Simulation summary

| formula | case | theory | ΔE_B(Ge 3d5/2) relative to Ge bound to 4 H in GeH4(g) [eV] |
|---|---|---|---|
| gaseous germanium tetraiodide (GeI4) | Ge atom (bonded to 4 I), isolated molecular species | all-electron r²SCAN ΔSCF on r²SCAN+rVV10 geometries | 1.16 |